## cubic Cr4GeSe8 [F-43m], at T = 300 K
DFT-r2SCAN results
phonon frequency below which 50% of the heat is carried for a grain size of 100 nm: 49 cm-1
phonon frequency below which 90% of the heat is carried for a grain size of 100 nm: 106 cm-1

## wurtz-stannite Cu2MnSiS4, at T = 600 K
DFT-r2SCAN results
phonon thermal conductivity (κ_ph): 2.1 W/(m K)
lattice thermal conductivity without isotope scattering: 2.1 W/(m K)
phonon thermal conductivity for a grain size of 100 nm: 1.4 W/(m K)
lattice thermal diffusivity: 0.97 mm²/s
C_V per unit volume: 2.17 MJ/(m³ K)
heat-capacity-weighted mean anharmonic linewidth relative to frequency (%): 6.0

## zincblende Ge0.5Si0.5, n-type carriers
r2SCAN + SOC results
remark: The undoped crystal's own electrons and holes change the coefficient by 10 μV/K or more up to 10¹⁹ per cm³ at 900 K, and the second set's often at heavier doping and lower temperature too. Those values hang on the gap, and on giving electrons and holes the same relaxation time. r2SCAN usually makes a gap too narrow. HSE06 gives these bands a gap of 1.04 eV
Seebeck coefficient at room temperature and a carrier concentration of 1e+18 cm⁻³: -514 μV K⁻¹
Seebeck coefficient at room temperature and a carrier concentration of 1e+19 cm⁻³: -318 μV K⁻¹
Seebeck coefficient at room temperature and a carrier concentration of 1e+20 cm⁻³: -138 μV K⁻¹
Seebeck coefficient at room temperature and a carrier concentration of 1e+21 cm⁻³: -38 μV K⁻¹

## tetragonal HfZr2Ni4Sb4 [I-42m], n-type carriers
HSE06 + SOC results
maximum PF/τ at room temperature: 12 ×10¹⁰ W/(m K² s)
maximum PF/τ at 600 K: 35 ×10¹⁰ W/(m K² s)
maximum PF/τ at 900 K: 63 ×10¹⁰ W/(m K² s)

## Nb2SbO7F [Cmmm]
DFT-r2SCAN results
cell volume per atom: 12.0 Å^3/atom

## alpha-BBO (BaB2O4)
DFT-r2SCAN results
√⟨u_c²⟩ of Ba at 298 K: 0.126 Å
rms displacement of Ba perpendicular to c at 298 K: 0.103 Å
√⟨u_c²⟩ of B at 298 K: 0.142 Å
rms displacement of B perpendicular to c at 298 K: 0.095 Å
√⟨u_c²⟩ of O at 298 K: 0.177 Å
rms displacement of O perpendicular to c at 298 K: 0.100 Å

## cubic CaPd3Ti4O12 [Im-3]
r2SCAN + SOC results
remark: The undoped crystal's own electrons and holes change the coefficient by 10 μV/K or more up to 10¹⁹ per cm³ at 600 K and up to 10²⁰ at 900 K, and the second set's often at heavier doping and lower temperature too. Those values, of which some even have their sign reversed, hang on the gap, and on giving electrons and holes the same relaxation time. r2SCAN usually makes a gap too narrow. HSE06 gives these bands a gap of 2.12 eV; The holes are so heavy that they may hop rather than move in bands, which the calculation assumes
intrinsic Seebeck coefficient at 600 K: -519 μV K⁻¹
intrinsic Seebeck coefficient at 900 K: -401 μV K⁻¹

## monoclinic Ba2GeTe2Se2 [P21/m], at T = 600 K
r2SCAN+rVV10 results
a-axis lattice thermal conductivity of a single 100 nm grain: 0.40 W/(m K)
κ_L along b in a single 100 nm grain: 0.49 W/(m K)
lattice thermal conductivity along the c axis within a single 100 nm grain: 0.45 W/(m K)

## monoclinic LaCrN3 [C2/c]
DFT-r2SCAN results
ΔH_f: -0.97 eV/atom

## trigonal BiGaTeO6 [P312], at T = 600 K
DFT-r2SCAN results
size of cubic forces relative to harmonic forces in per cent for classical thermal motion: 18
percent of heat-carrying phonon scattering due to four-phonon processes: 14
coherences' conductivity κ_C as a percentage of total lattice thermal conductivity: 15

## trigonal W2MoSe4S2 [P3m1], positive charge carriers (holes)
r2SCAN + SOC results
remark: The undoped crystal's own electrons and holes change the coefficient by 10 μV/K or more up to 10¹⁸ per cm³ at 600 K and up to 10¹⁹ at 900 K, and the second set's often at heavier doping and lower temperature too. Those values, of which some even have their sign reversed, hang on the gap, and on giving electrons and holes the same relaxation time. r2SCAN usually makes a gap too narrow. HSE06 gives these bands a gap of 0.84 eV
Seebeck coefficient at room temperature and a carrier concentration of 1e+18 cm⁻³: 445 μV K⁻¹
Seebeck coefficient at room temperature and a carrier concentration of 1e+19 cm⁻³: 249 μV K⁻¹
Seebeck coefficient at room temperature and a carrier concentration of 1e+20 cm⁻³: 96 μV K⁻¹
Seebeck coefficient at room temperature and a carrier concentration of 1e+21 cm⁻³: 36 μV K⁻¹

## tetragonal AgCuZnSiTe4 [I-4]
r2SCAN+rVV10 results
remark: without LO-TO splitting
ω_max(Γ): 345 cm-1